DFT results

transition-state theory on optB88-vdW//r²SCAN+rVV10 run on bare (111) face of copper, reaction Si2Cl6 → Si(SiCl3)Cl2* + Cl* at a full inhibitor layer of aniline (bound by aniline → C6H6N* + ½ H2; 5.4 per nm²), at a gas pressure of 10 Pa, in a 1.48 nm² simulation cell (remark: not checked against measurements; a surface atom is drawn up, over an unknown barrier; from a constrained structure, not a true saddle; its electronic state is in doubt; with estimated vibrations) finished: log10 of the rate constant from the adsorbed state in s⁻¹ at 400 °C = -8.1
HSE06-D3(BJ)//r²SCAN+rVV10 run on amorphous HfO2 with 6.7 OH per nm², reaction [C6H6N]* + Hf(OiPr)4 → OiPr* + [C6H6N]Hf(OiPr)3 (Hf(OiPr)4 = tetraisopropoxohafnium) at a full inhibitor layer of aniline (bound by aniline + OH* → C6H6N* + H2O; 4.2 per nm²), less one molecule per cell,, 1.19 nm² cell (remark: not checked against measurements; from a constrained structure, not a true saddle; one patch of a glass that a learned potential made) finished: transition-state energy relative to the separated reactants = -0.38 eV
transition-state theory on rev-vdW-DF2//r²SCAN+rVV10 run on Si(100)-(2×1), with one NH2 and one H on each dimer, and every NH2 on the same side of the row, reaction [C4H9S]* + MoCl5 → Cl* + [C4H9S]MoCl4 at a full inhibitor layer of butanethiol (bound by BuSH + NH2* → C4H9S* + NH3; 3.4 per nm²), 1.18 nm² cell, gas at 10 Pa (remark: not checked against measurements; with estimated vibrations) finished: log10 of the net rate per site in s⁻¹ at 250 °C, ignoring competing reactions = -7.0, log10 of the net rate per site in s⁻¹ at 400 °C, ignoring competing reactions = -5.9, log10 of the net rate per site in s⁻¹ at 550 °C, ignoring competing reactions = -5.2
r²SCAN+rVV10 run on model ruthenium native oxide, disordered RuO₂ on Ru(0001), OH density 3.8 per nm², reaction Ru(EtCp)2 → C14H17Ru* + H* (by C-H scission; Ru(EtCp)2 = bis(ethylcyclopentadienyl)ruthenium) at a full inhibitor layer of bis(dimethylamino)dimethylsilane (bound by SiMe2(NMe2)2 + H* → SiC4H12N* + C2H7N; 1.9 per nm²), less one molecule per cell,, cell footprint 1.57 nm² (remark: an unconfirmed saddle; one patch of a glass that a learned potential made) finished: H–O distance of the forming or breaking bond in the activated complex = 1.21 Å, C–H distance of the forming or breaking bond in the activated complex = 1.40 Å, C–Ru distance of the forming or breaking bond in the activated complex = 2.51 Å
RPBE//r²SCAN+rVV10 run on bare W₂N(001) with the tetragonal β-Mo₂N structure, reaction Ru(tmm)(CO)3 → Ru(tmm)(CO)2* + CO* (Ru(tmm)(CO)3 = tricarbonyl(trimethylenemethane)ruthenium), cell footprint 1.46 nm² (remark: r2SCAN+rVV10 missed its lab check on barriers; an unconfirmed saddle; its electronic state is in doubt; the adsorbed molecule has a nearly broken bond; the saddle may be that of another motion; the slab has a lower form) finished: activation energy from the adsorbed state = 0.76 eV
r²SCAN+rVV10 run on hydroxylated hexagonal La2O3(0001), with 10.0 OH per nm², reaction Ru(tmm)(CO)3 → Ru(tmm)(CO)2* + CO (Ru(tmm)(CO)3 = tricarbonyl(trimethylenemethane)ruthenium), 1.20 nm² cell (remark: this method missed its lab check on barriers; a lower path may exist; other bonds change too; the slab has a lower form; the surface has many forms, and lower ones may exist) finished: transition-state energy relative to the separated reactants = 0.80 eV
optB88-vdW//r²SCAN+rVV10 run on clean TiN (100) facet, reaction Mo(CO)6 → Mo(CO)5* + CO* at a full inhibitor layer of 2,2,6,6-tetramethyl-3,5-heptanedione (enol) (bound by Hthd → C11H19O2* + ½ H2; 1.7 per nm²), cell footprint 1.78 nm² (remark: not checked against measurements; an unconfirmed saddle; its electronic state is in doubt) finished: activation energy from the adsorbed state = 0.85 eV
rev-vdW-DF2//r²SCAN+rVV10 run on bare (0001) face of ruthenium, tricarbonyl(trimethylenemethane)ruthenium adsorbed on a full inhibitor layer of butylsilane (bound by SiH3(nBu) → SiC4H10* + H2; 6.3 per nm²), cell footprint 1.57 nm² (remark: not checked against measurements; the reference layer relaxed to a lower form) finished: adsorption energy for molecular (undissociated) adsorption, negative if favorable = -0.31 eV
transition-state theory on r²SCAN+rVV10 run on H-covered Co(0001) (1 ML, fcc sites), reaction MoO2Cl2 → MoO2Cl* + Cl*, at a gas pressure of 10 Pa, in a 0.84 nm² simulation cell (remark: this method missed its lab check on sticking probabilities; an unconfirmed saddle; another reaction may be faster; the product can fall back, so it assumes a further step that takes 1 s; with estimated vibrations) finished: log10 of the net rate per site in s⁻¹ at 150 °C, ignoring competing reactions = -22.3, log10 of the net rate per site in s⁻¹ at 250 °C, ignoring competing reactions = -20.4, log10 of the net rate per site in s⁻¹ at 350 °C, ignoring competing reactions = -19.1, log10 of the net rate per site in s⁻¹ at 450 °C, ignoring competing reactions = -18.1
HSE06-D3(BJ)//r²SCAN+rVV10 run on OH-terminated 4H-SiC(0001) (one OH per surface Si atom), reaction O-H* + Ru(PhEt)(Et-chd) → O-Ru(PhEt)(Et-chd·H)* (Ru(PhEt)(Et-chd) = (1-ethyl-1,4-cyclohexadiene)(ethylbenzene)ruthenium), cell footprint 0.98 nm² (remark: not checked against measurements; on the hexagonally stacked one of this polytype's two terraces) finished: final-state energy with products adsorbed, relative to reactants at infinite separation = 0.50 eV
rev-vdW-DF2//r²SCAN+rVV10 run on a-InGaZnO₄ slab with 6.9 surface OH per nm², reaction O-H* + Ru(dmbd)(CO)3 → O-Ru(CO)3(dmbd·H)* (Ru(dmbd)(CO)3 = tricarbonyl(2,3-dimethylbutadiene)ruthenium), cell footprint 1.16 nm² (remark: r2SCAN+rVV10 missed its lab check on barriers; a lower path may exist; one patch of a glass that a learned potential made; the slab has a lower form) finished: activation energy from the adsorbed state = 1.71 eV, transition-state energy relative to the separated reactants = 0.98 eV
r²SCAN+rVV10 run on bare W(110), tetrakis(ethylmethylamido)hafnium adsorbed on a full inhibitor layer of aniline (bound by aniline → C6H6N* + ½ H2; 2.7 per nm²), 1.48 nm² cell finished: shortest H(molecule)–H(inhibitor) distance = 2.15 Å, Hf height of the precursor above the pristine layer's top heavy atom = 2.1 Å, net Bader charge of the adsorbed molecule = -0.01 e
optB88-vdW//r²SCAN+rVV10 run on amorphous MoO3 with 4.1 OH per nm² (a model of molybdenum's native oxide), carrying the product of Ru(dmbd)(CO)3 → Ru(dmbd)(CO)2* + CO, reaction Ru(dmbd)(CO)2* + H2 → RuH(dmbd)(CO)2* + H* (with that H on an atom that held the fragment), cell footprint 1.46 nm² (remark: not checked against measurements; from a constrained structure, not a true saddle; its electronic state is in doubt; one patch of a glass that a learned potential made; the adsorbed and transition states count from slightly different forms of the surface; the precursor's own reaction is doubtful; the reference surface relaxed to a lower form) finished: activation energy from the adsorbed state = 0.63 eV
transition-state theory on optB88-vdW//r²SCAN+rVV10 (no better than guessing on published processes) run on bare WC(0001), ending in W versus amorphous SiO2 with 4.1 OH per nm², initial uptake of Mo(CO)6 with no inhibitor, precursor gas at 10 Pa (remark: r2SCAN+rVV10 missed its lab check on sticking probabilities; first steps on ideal surfaces, not a film's selectivity; one patch of a glass that a learned potential made; the slab has a lower form; this approach missed its lab check on selectivity; uptake on WC(0001) may be too high) finished: lg of the uptake rate on WC(0001) relative to that on SiO₂, at 150 °C = 7.1, lg of the uptake rate on WC(0001) relative to that on SiO₂, at 250 °C = 6.6, lg of the uptake rate on WC(0001) relative to that on SiO₂, at 350 °C = 6.2
transition-state theory on rev-vdW-DF2//r²SCAN+rVV10 run on bare C54 TiSi₂(001) surface, reaction MoO2Cl2 → MoO2Cl* + Cl* at a full inhibitor layer of butylphosphonic acid (bound by BuPO3H2 → PC4H10O3* + H*; 3.8 per nm²), less one molecule per cell,, at a gas pressure of 10 Pa, in a 1.57 nm² simulation cell (remark: not checked against measurements; from a constrained structure, not a true saddle; no saddle was found; the slab has a lower form; with estimated vibrations) finished: log10 of the net rate per site in s⁻¹ at 250 °C, ignoring competing reactions = 4.2, log10 of the net rate per site in s⁻¹ at 400 °C, ignoring competing reactions = 4.2, log10 of the net rate per site in s⁻¹ at 550 °C, ignoring competing reactions = 4.1
transition-state theory on optB88-vdW//r²SCAN+rVV10 run on wz-CoO(0001) with 5.7 bridging OH nm⁻², as a model of the native oxide on cobalt, reaction [C2H5O]* + Ru(tmm)(CO)3 → [C2H5O]Ru(tmm)(CO)2* + CO (Ru(tmm)(CO)3 = tricarbonyl(trimethylenemethane)ruthenium) at a full inhibitor layer of ethanol (bound by EtOH + OH* → C2H5O* + H2O; 5.7 per nm²), less one molecule per cell,, at a gas pressure of 10 Pa, in a 1.40 nm² simulation cell (remark: not checked against measurements; from a constrained structure, not a true saddle; other bonds change too; the final products' energy is unknown; this method nearly closes the oxide's gap; with estimated vibrations) finished: log10 of the net rate per site in s⁻¹ at 150 °C, ignoring competing reactions = -33.6, log10 of the net rate per site in s⁻¹ at 250 °C, ignoring competing reactions = -27.3, log10 of the net rate per site in s⁻¹ at 350 °C, ignoring competing reactions = -23.0